{"formula": "Rb2TiCl4F2 (110) surface", "sg": "C2/m, No. 12", "xc": "band alignment (HSE06, as a correction to r²SCAN+rVV10)", "limiting barrier from InP by HSE06 [eV]": 0.03, "barrier for electrons from InP by HSE06 [eV]": 0.03, "barrier for holes from InP by HSE06 [eV]": 2.04}